{"compound": "InAl2Sb2As", "space_group": "Imm2", "method": "PET-OMAD-S (machine-learned potential)", "wavenumber of the lowest-lying optical phonon at the Brillouin zone centre (negative if imaginary) [cm-1]": 51.12}
{"compound": "In2GaSb3", "space_group": "Cc", "system": "(010) in-plane biaxial strain of +1%", "method": "r²SCAN", "strain energy per atom [meV per atom]": 1.781, "mean in-plane stress (negative in compression) [GPa]": 0.842}